Computed values

Calculations on a surface Al atom (bonded to 6 Ni and 4 Al, and to O of the adsorbate; 0.1 Å above the adsorbate-free surface's top heavy atom) beside intact adsorbed H2O on bare NiAl(110) (coverage 1.08 per nm²) with PBEsol ΔSCF on r2SCAN+rVV10 geometries (remark: its lab check passed, but had no case like this; its calibration, in a metal, may not carry over) yield an Al 2p3/2 binding energy (referenced to the Fermi level, calibrated to one measured line) of 72.88 eV.
With RPBE//rev-vdW-DF2, we obtain for the reaction MoO2F2(g) + 1/4 (CH3)3CNH2(g) → Mo(s) + CO2(g) + 1/4 NH3(g) + 2 HF(g) (remark: this method missed its lab check, putting depositions too far uphill) an electronic energy change of the reaction, ΔE of 1.91 eV, a thermodynamic driving force as ΔG of reaction at 200 °C, each gas at 1 bar of 0.64 eV, a thermodynamic driving force as ΔG of reaction at 300 °C, each gas at 1 bar of 0.39 eV and a thermodynamic driving force as ΔG of reaction at 400 °C, each gas at 1 bar of 0.13 eV.
With harmonic transition-state theory on rev-vdW-DF2, we obtain for the reaction RhCl(PF3)2* + AlI2* → Rh(PF3)2* + AlClI2* on Al/Rh-terminated RhAl(110) (remark: this method missed its lab check on barriers; a pose with a barely broken bond is lower; only an estimate, as no saddle converged) a log10 of the reverse reaction rate per site in s⁻¹ at unit coverages and 300 °C of 5.2.
With DFT-HSE06, we obtain for substitutional Ba on the Sc site in Al7N8Sc in Cm (chemically ordered alloy) (remark: this charge state isn't settled) a nearest-neighbour Ba–N distance, charge state +3 of 2.33 angstrom and a Ba off-site displacement, q = +3 of 0.05 angstrom.